First-principles data

We ran rev-vdW-DF2 on solid C12H24B2O4 (SMILES CC1(C)OB(B2OC(C)(C)C(C)(C)O2)OC1(C)C) (molecular crystal, space group P21/c, 2 formula units per primitive cell, an ordered model of a disordered crystal) (remark: this method missed its lab check on differences between like compounds) and found that its zero-point contribution to ΔH_sub is -1.8 kJ mol⁻¹.